First-principles data

r2SCAN ΔSCF on r2SCAN+rVV10 geometries run on bare, unpassivated (0001) surface of the α polymorph of Al2O3, C atom (bonded to O and Co; one of 2 alike) of intact adsorbed CoCp(CO)2, adsorbate coverage of 0.73 per nm² (remark: its lab check passed, but had no case like this; less sure, as electrons probably drifted into a level that the hole pulls down) finished: core-level C 1s binding energy (from the vacuum level of the adsorbate-free surface, calibrated to one measured line) = 293.29 eV